Relaxed structures from a DFT study of these cases:
- MoO2Cl2 adsorbed on a full inhibitor layer of butanethiol (bound by BuSH + OH* → C4H9S* + H2O; 5.8 per nm²) on hydroxylated hexagonal La2O3(0001), with 10.0 OH per nm²
- the reaction [C4H9S]* + MoO2Cl2 → Cl* + [C4H9S]MoO2Cl at a full inhibitor layer of butanethiol (bound by BuSH + OH* → C4H9S* + H2O; 5.8 per nm²) on hydroxylated hexagonal La2O3(0001), with 10.0 OH per nm²
- the reaction MoO2Cl2 → MoO2Cl* + Cl* at a full inhibitor layer of butanethiol (bound by BuSH + OH* → C4H9S* + H2O; 5.8 per nm²) on hydroxylated hexagonal La2O3(0001), with 10.0 OH per nm²
- MoO2Cl2 adsorbed on a full inhibitor layer of butanethiol (bound by BuSH + OH* → C4H9S* + H2O; 5.8 per nm²), less one molecule per cell, on hydroxylated hexagonal La2O3(0001), with 10.0 OH per nm²
- the reaction [C4H9S]* + MoO2Cl2 → Cl* + [C4H9S]MoO2Cl at a full inhibitor layer of butanethiol (bound by BuSH + OH* → C4H9S* + H2O; 5.8 per nm²), less one molecule per cell, on hydroxylated hexagonal La2O3(0001), with 10.0 OH per nm²
- the reaction MoO2Cl2 → MoO2Cl* + Cl* at a full inhibitor layer of butanethiol (bound by BuSH + OH* → C4H9S* + H2O; 5.8 per nm²), less one molecule per cell, on hydroxylated hexagonal La2O3(0001), with 10.0 OH per nm²

They can include metastable forms and reference structures, such as a clean host or a free molecule. Learned potentials proposed many of the starting structures, and made any amorphous part.

A slab (C20ClH51La36O54S5), relaxed in r2SCAN+rVV10 with the first 45 atoms held:
167
Lattice="11.7859 0 0 -5.893 10.2069 0 0 0 32.5" pbc="T T F"
O 1.963 1.134 6
O 5.891 1.134 6
O 9.82 1.134 6
O -0.001 4.536 6
O 3.927 4.536 6
O 7.856 4.536 6
O -1.966 7.938 6
O 1.963 7.938 6
O 5.891 7.938 6
La -0.001 2.267 6.603
La 3.928 2.267 6.603
La 7.856 2.267 6.603
La -1.965 5.67 6.603
La 1.963 5.67 6.603
La 5.892 5.67 6.603
La -3.93 9.072 6.603
La -0.001 9.072 6.603
La 3.928 9.072 6.603
O 3.926 0 8.106
O 7.855 0 8.106
O 11.784 0 8.106
O 1.962 3.402 8.106
O 5.891 3.402 8.106
O 9.82 3.402 8.106
O -0.002 6.805 8.106
O 3.926 6.805 8.106
O 7.855 6.805 8.106
La 1.96 1.131 9.585
La 5.888 1.131 9.585
La 9.817 1.131 9.585
La -0.005 4.533 9.585
La 3.924 4.533 9.585
La 7.853 4.533 9.585
La -1.969 7.936 9.585
La 1.96 7.936 9.585
La 5.888 7.936 9.585
O -0.004 2.265 10.241
O 3.924 2.265 10.241
O 7.853 2.265 10.241
O -1.968 5.668 10.241
O 1.96 5.668 10.241
O 5.889 5.668 10.241
O -3.933 9.07 10.241
O -0.004 9.07 10.241
O 3.924 9.07 10.241
O 5.904 1.052 11.993
O 1.892 1.214 12.03
O 9.869 1.17 12.008
O 5.888 7.936 11.965
O 4.018 4.582 12.079
O 7.799 4.565 12.124
O 1.897 7.847 12.16
O -1.954 7.885 12.188
O -0.008 4.56 12.271
La 3.937 2.22 12.706
La 7.878 2.194 12.716
La 5.899 5.793 12.75
La -0.006 9.09 12.656
La 3.941 9.102 12.71
La -4.004 9.158 12.721
La -0.024 2.223 12.809
La -2.046 5.607 12.76
La 2.06 5.586 12.758
O 5.713 10.007 14.144
O 3.558 0.228 14.341
O 5.94 2.63 14.263
O 8.23 0.035 14.365
O 9.269 3.184 14.382
O 2.705 3.333 14.387
O 4.039 7.183 14.387
O -4.133 7.453 14.405
H 5.899 3.524 14.687
O -0.034 8.733 15.001
O 5.99 5.113 15.189
O -1.84 5.811 15.178
O 1.643 5.863 15.155
O 0.119 2.51 15.305
La -2.148 8.081 15.737
La 2.065 8.057 15.728
La 9.997 1.208 15.766
La 5.846 7.987 15.761
La 5.843 0.794 15.916
La 2.166 1.465 15.903
La 8.082 4.46 15.946
La 3.786 4.777 15.883
La -0.04 4.677 16.143
O 7.725 2.122 16.616
O 4.376 2.553 16.661
O 3.604 9.398 16.95
O -5.37 10.106 16.886
O -2.159 10.044 17.119
H 7.633 1.982 17.574
H 4.479 2.409 17.615
S 0.013 7.355 17.691
S -3.895 6.841 17.771
H -5.271 9.984 17.837
H 3.829 9.136 17.852
S 4.193 6.814 18.013
H -1.801 10.086 18.017
S -1.665 3.298 18.066
S 1.95 3.837 18.075
H 4.623 4.438 18.384
H 2.576 1.581 18.743
H 0.802 1.813 18.657
Cl 6.03 0.901 18.847
H 6.008 5.46 18.784
C 4.922 5.377 18.872
C 1.746 2.266 18.98
C -4.14 7.749 19.346
H 6.619 8.13 19.337
H -3.453 8.6 19.328
H 8.264 2.505 19.414
H 8.382 4.273 19.41
C 8.96 3.346 19.48
H -1.246 6.555 19.526
C -0.394 7.235 19.462
H -0.72 8.232 19.778
H 1.05 5.749 19.991
H 1.61 7.394 20.223
C 4.502 5.275 20.328
C 0.74 6.74 20.337
H 3.41 5.227 20.387
C 1.701 2.474 20.484
H 4.769 3.143 20.486
H -2.947 6.417 20.549
H 7.114 6.12 20.645
C -3.921 6.913 20.597
H 0.858 3.131 20.721
H 10.307 2.374 20.838
H 2.608 2.991 20.808
C 9.708 3.292 20.804
H 6.21 4.055 20.812
H 0.659 0.634 20.891
H -1.369 4.126 20.851
H 4.805 6.189 20.855
H 2.408 0.504 20.953
C 5.128 4.05 20.986
C 1.567 1.151 21.227
C 0.314 6.677 21.802
H -3.222 8.544 21.807
H 8.043 2.521 21.931
H -0.621 6.107 21.88
C -3.991 7.765 21.86
H 6.831 8.288 21.893
C 8.768 3.339 22.004
H 8.189 4.267 21.969
H 0.083 7.687 22.159
H 1.559 5.004 22.382
C 4.852 3.973 22.48
H 2.319 6.574 22.623
C 1.53 1.333 22.738
H 3.779 3.94 22.683
C 1.371 6.036 22.69
H 5.307 3.086 22.925
H 0.701 1.982 23.031
H 5.25 4.85 22.999
H 2.454 1.793 23.096
H -2.829 6.447 23.129
C -3.801 6.947 23.129
H 7.217 6.175 23.22
H 1.409 0.379 23.255
C 9.519 3.258 23.325
H 10.041 2.302 23.42
H -1.518 4.051 23.401
H 1.066 6.021 23.739
H -3.852 7.575 24.02
H 8.843 3.354 24.177
